Computed values

harmonic transition-state theory on RPBE//rev-vdW-DF2 gives the splitting of adsorbed SiFI2 into adsorbed SiFI and one iodine adatom on the silicon-terminated (210) face of HfSi (axis lengths b < c < a) a log₁₀ of the forward rate constant kf (s⁻¹) at 200 °C of 11.7, a log₁₀ of the forward rate constant kf (s⁻¹) at 300 °C of 11.9, a log₁₀ of the forward rate constant kf (s⁻¹) at 400 °C of 12.0 and a log10 of the reverse reaction rate per site in s⁻¹ at unit coverages and 300 °C of 11.0. DFT-r2SCAN predicts that the Al_C–S_C center in diamond (carbon) (charge -1) (remark: such values missed their lab check; one k-point can split like atoms by about 0.3 eV) has an initial-state C 1s BE shift vs. pristine bulk (2-atom average, 3.2 Å from defect center, 3rd highest value of 3 site types there) of -0.74 eV, a C 1s BE(defective) − BE(pristine), initial state only, single atom, 2nd highest value of 3 kinds of site at 3.2 Å from the defect centre of -0.64 eV, an initial-state C 1s core-level binding-energy shift relative to the perfect crystal (single atom 3.2 Å from the defect center, highest value among 3 inequivalent sites at that distance) of -0.38 eV, an initial-state C 1s core-level binding-energy shift relative to the perfect crystal, averaged over 2 atoms 3.3 Å from the defect center of -0.53 eV and an initial-state C 1s core-level binding energy shift relative to the pristine crystal for an atom 4.1 Å from the defect center of -0.82 eV. DFT-r2SCAN gives the O_N–Si_B center in h-boron nitride (at the measured lattice, charge -2, C1 symmetry, atom: the defect's O, with 2 B as neighbours) a largest wavenumber from the one-atom partial Hessian (rest of the lattice frozen) of 878 cm^-1, a single-atom vibrational frequency along the axis of intermediate stiffness with all other atoms frozen of 434 cm^-1 and a ν̃_E (softest axis, all other atoms fixed) of 345 cm^-1. LAK on r²SCAN geometries gives an O atom (bonded to 1 In and 2 Ga; 3.97 Å from the defect) at interstitial H (charge -1; as H on metal; nearest metals Ga at 1.6 Å, In at 2.5 Å, Ga at 2.7 Å, Ga at 2.8 Å and In at 3.5 Å) in indium gallium oxide (amorphous, 1 In per 2 Ga) (remark: such values missed their lab check; a learned potential made the glass; usually not the lowest form at this charge; includes a lasting rearrangement of the glass) a ¹⁷O C_Q of 2.78 MHz. r²SCAN+rVV10 on rescaled r²SCAN geometries gives the S_i defect in vanadium disilicide (VSi2) (No. 180) (most stable site, S next to 4 Si and 4 V, S taken from S2 gas) (remark: not checked against measurements) an energy of solution ΔE_sol (ZPE not included) of 4.60 eV and an energy of dissolution (r2SCAN ZPVE included) of 4.64 eV. HISS gives a near-interface O vacancy complexed with 2 H atoms at HfO2/Si(001) (2.7 Å into the amorphous HfO2 from interface 1, the upper (001) face of Si against HfO2) (remark: one site in one model; a nearby site is lower; a lower state of another sort isn't counted; a lower structure may be missing; the passivant doesn't stay bonded at the defect; not checked against measurements) a binding energy w.r.t. 2 gas-phase H atoms (positive when bound), Fermi level at the valence band edge of Si of 5.35 eV. binary-encounter-Bethe (BEB) theory on G0W0 levels//ωB97X-D3(BJ) gives gaseous AcOtBu (name: tert-butyl acetate) (remark: not checked against measurements) a total electron-impact ionization cross section at 12 eV of 0.210 Å², a total electron-impact ionization cross section at 15 eV of 1.53 Å², a total electron-impact ionization cross section at 20 eV of 5.63 Å², a total electron-impact ionization cross section at 30 eV of 12.0 Å², a total electron-impact ionization cross section at 50 eV of 17.7 Å² and a total electron-impact ionization cross section at 70 eV of 19.1 Å². HSE06 on r²SCAN geometries predicts that an O atom (bonded to 3 Ga; 2.83 Å from the defect) at an O vacancy with one H 3.0 Å away (charge -1; as H on metal; the missing O was bonded to 3 Ga; the metals nearest to the vacant site are Ga at 1.5 Å, Ga at 1.8 Å, Ga at 2.3 Å, Ga at 3.2 Å and Ga at 3.5 Å) in a-Ga2O3 (remark: such values missed their lab check; a learned potential made the glass; metals trap two of the electrons) has a ¹⁷O C_Q of 6.22 MHz.